Computed values

crystal & system & theory & product-state length of the new C-Al bond [Å] \\
\hline
alpha-AlF$_{3}$(11$\bar{2}$0) & ligand transfer F* + Al(CH3)3 → CH3* + AlF(CH3)2, which hands CH3 to a top Al atom (originally bonded to 5 F), 1.39 nm² cell & r2SCAN+rVV10 & 1.93 \\